{"formula": "AgBi2RbSn", "sg": "#164", "xc": "PET-MAD, harmonic, on a structure that the potential relaxed and DFT didn't", "highest Γ-point phonon frequency without LO-TO splitting (machine-learning potential) [cm⁻¹]": 152, "phonon ω_min over cell-doubling q (ML potential, < 0 if imaginary) [cm⁻¹]": -24, "largest imaginary phonon frequency from a machine-learning potential (given as negative, 0 if none) [cm⁻¹]": -24, "MLIP maximum phonon frequency [cm⁻¹]": 167}